First-principles data

Task: estimate the r2SCAN shifted to the HSE06 gap result for CsGaBP2O8(OH) (P21/c).
Answer: n$_{b}$(589 nm) 1.60, RI at 589 nm (vibration direction 49° from a) 1.60 and refractive index at 589 nm at 35° to the c axis 1.61

Q: What does r2SCAN shifted to the HSE06 gap + SOC give for AlPoBr (P2$_{1}$/c, no. 14)?
A: The index of refraction at 589 nm approximately perpendicular to the bc-plane is 2.39, the n$_{b}$(589 nm) is 2.71 and the refractive index at 589 nm at 3° to the c axis is 2.79.

Task: estimate the r2SCAN+rVV10 shifted to the HSE06 gap result for CaAg$_{2}$GeSe$_{4}$ (Pmn2$_{1}$, no. 31).
Answer: refractive index along the a axis at 589 nm 2.82, n$_{b}$(589 nm) 2.92 and refractive index n$_{c}$ at 589 nm 2.93

Q: What does r2SCAN+rVV10 shifted to the HSE06 gap give for SrPbSiS$_{4}$ (P2$_{1}$/m, no. 11)?
A: The n$_{b}$(589 nm) is 2.53, the refractive index at 589 nm at 37° to the c axis is 2.59 and the RI at 589 nm (vibration direction 18° from a) is 2.62.

Task: estimate the r2SCAN+rVV10 shifted to the HSE06 gap result for Bi2AlRb3 (Ibam).
Answer: refractive index along the a axis at 589 nm 3.13, n$_{b}$(589 nm) 2.94 and refractive index n$_{c}$ at 589 nm 3.26

Q: What does r2SCAN+U shifted to the HSE06 gap give for BiCo3O8 (P21)?
A: The RI at 589 nm (vibration direction 34° from a) is 3.04, the refractive index at 589 nm at 34° to the c axis is 3.13 and the n$_{b}$(589 nm) is 3.15.

Task: estimate the r2SCAN shifted to the HSE06 gap result for Gd(SO$_{4}$)Cl (P2$_{1}$/c, no. 14).
Answer: refractive index at 589 nm at 3° to the c axis 1.72, n$_{b}$(589 nm) 1.73 and index of refraction at 589 nm approximately perpendicular to the bc-plane 1.75

Task: estimate the r2SCAN shifted to the HSE06 gap result for CsKHfO3 (Cmcm).
Answer: refractive index along the a axis at 589 nm 1.75, n$_{b}$(589 nm) 1.81 and refractive index n$_{c}$ at 589 nm 1.80

Task: estimate the r2SCAN+rVV10 shifted to the HSE06 gap result for BaAgTeCl (P4/nmm).
Answer: refractive index at 589 nm (E ⊥ c) 2.75 and refractive index n$_{c}$ at 589 nm 2.53

Q: What does r2SCAN+rVV10 shifted to the HSE06 gap give for CdSeCl (P2/m, no. 10)?
A: The refractive index at 589 nm at 7° to the c axis is 2.21, the n$_{b}$(589 nm) is 2.26 and the index of refraction at 589 nm approximately perpendicular to the bc-plane is 2.47.

Q: What does r2SCAN shifted to the HSE06 gap give for the barium scandium oxide Ba$_{3}$Sc$_{4}$O$_{9}$ (R-3, no. 148)?
A: The refractive index at 589 nm (E ⊥ c) is 2.02 and the refractive index n$_{c}$ at 589 nm is 2.09.

Q: What does r2SCAN shifted to the HSE06 gap give for CsBiSiO$_{4}$ (P2$_{1}$/m, no. 11)?
A: The refractive index n$_{c}$ at 589 nm is 1.81, the n$_{b}$(589 nm) is 1.83 and the refractive index at 589 nm normal to the bc plane is 1.88.

Q: What does r2SCAN shifted to the HSE06 gap + SOC give for Bi$_{3}$BO$_{6}$ (Pnma, no. 62)?
A: The refractive index along the a axis at 589 nm is 2.47, the n$_{b}$(589 nm) is 2.58 and the refractive index n$_{c}$ at 589 nm is 2.45.

Q: What does r2SCAN+rVV10 shifted to the HSE06 gap give for the praseodymium tin iodide Pr$_{2}$SnI$_{2}$ (P-3m1, no. 164)?
A: The refractive index at 589 nm (E ⊥ c) is 1.58 and the refractive index n$_{c}$ at 589 nm is 3.08.

Task: estimate the r2SCAN shifted to the HSE06 gap result for Cu3ScS3 (R-3).
Answer: refractive index at 589 nm (E ⊥ c) 3.41 and refractive index n$_{c}$ at 589 nm 3.82

Task: estimate the r2SCAN+rVV10 shifted to the HSE06 gap result for HfSe$_{4}$Br$_{2}$Cl$_{4}$ (P-1, no. 2).
Answer: RI at 589 nm (vibration direction 41° from a) 2.34, RI at 589 nm (vibration direction 49° from a) 3.87 and refractive index at 589 nm in a direction 36° from the b axis 5.72

Task: estimate the r2SCAN+U shifted to the HSE06 gap result for the strontium zinc cobalt oxide Sr$_{3}$ZnCoO$_{6}$ (C2/c, no. 15).
Answer: refractive index at 589 nm at 26° to the c axis 2.17, n$_{b}$(589 nm) 2.20 and RI at 589 nm (vibration direction 30° from a) 2.31

Task: estimate the r2SCAN+rVV10 shifted to the HSE06 gap result for Sr$_{2}$ZnO$_{2}$IBr (I4mm, no. 107).
Answer: refractive index at 589 nm (E ⊥ c) 2.02 and refractive index n$_{c}$ at 589 nm 2.05

Task: estimate the r2SCAN+rVV10 shifted to the HSE06 gap result for C$_{10}$H$_{15}$NO$_{2}$S (P2$_{1}$, no. 4).
Answer: n$_{b}$(589 nm) 1.63, RI at 589 nm (vibration direction 15° from a) 1.63 and refractive index at 589 nm at 10° to the c axis 1.71

Task: estimate the r2SCAN shifted to the HSE06 gap result for the francium sodium chromium hydride Fr$_{2}$NaCrH$_{6}$ (P-3m1, no. 164).
Answer: refractive index at 589 nm (E ⊥ c) 1.73 and refractive index n$_{c}$ at 589 nm 1.72

Task: estimate the r2SCAN+U shifted to the HSE06 gap result for BaCrP$_{2}$O$_{7}$ (P-1, no. 2).
Answer: refractive index at 589 nm in a direction 13° from the b axis 1.67, refractive index at 589 nm at 23° to the c axis 1.68 and RI at 589 nm (vibration direction 20° from a) 1.69

Task: estimate the r2SCAN+rVV10 shifted to the HSE06 gap result for the thallium cerium iodide TlCeI$_{4}$ (C2/m, no. 12).
Answer: index of refraction at 589 nm approximately perpendicular to the bc-plane 2.00, n$_{b}$(589 nm) 2.04 and refractive index at 589 nm at 4° to the c axis 2.11

Q: What does r2SCAN+rVV10 shifted to the HSE06 gap give for C16H32In2N4 (P-1)?
A: The RI at 589 nm (vibration direction 31° from a) is 1.63, the refractive index at 589 nm in a direction 28° from the b axis is 1.75 and the refractive index at 589 nm at 25° to the c axis is 1.78.

Q: What does r2SCAN shifted to the HSE06 gap give for the sodium ruthenium oxide Na$_{3}$RuO$_{4}$ (C2/m, no. 12)?
A: The refractive index at 589 nm at 9° to the c axis is 2.17, the n$_{b}$(589 nm) is 2.26 and the index of refraction at 589 nm approximately perpendicular to the bc-plane is 2.29.